DFT results

Formula; Functional; d(Zr-O) to the leaving ligand in the reactant [Å]; Overall Wiberg-Mayer bond order between the leaving ligand and the rest of the complex; Inverse compliance constant of the breaking bond [N/m]; Bader charge of the leaving ligand in the reactant [e]; Electronic bond dissociation energy without fragment relaxation [kJ mol⁻¹]
gas-phase reaction ZrCp2(OtBu)2 → ZrCp2(OtBu) + OtBu; PBE0-D3(BJ); 1.933; 0.96; 326; -0.65; 448
gas-phase reaction Zr(OH)(OMe)3 → Zr(OH)(OMe)2 + OMe; PBE0-D3(BJ); 1.923; 0.95; 380; -0.66; 494
gas-phase reaction Zr(OMe)4(OMe2) → Zr(OMe)4 + Me2O; PBE0-D3(BJ); 2.450; 0.19; 43; 0.03; 74
gas-phase reaction ZrCl4(OH2) → ZrCl4 + H2O; PBE0-D3(BJ); 2.374; 0.26; 59; 0.04; 91
the gas-phase reaction ZrI(OMe)3 → ZrI(OMe)2 + OMe; PBE0-D3(BJ); 1.902; 1.03; 407; -0.62; 501
gas-phase reaction ZrCl3(OCH2CF3) → ZrCl3 + OCH2CF3; PBE0-D3(BJ); 1.883; 1.08; 425; -0.60; 504